Calculated properties

Q: What does PBE+D3(BJ) give for ScLiS2 (space group P3m1) (+2% biaxial strain in the (0001) plane, other dimensions held)?
A: The calculated band gap is 0.9 eV.

Task: estimate the HSE06@PBE result for InGaAlP3 (space group P3m1).
Answer: calculated band gap 1.8 eV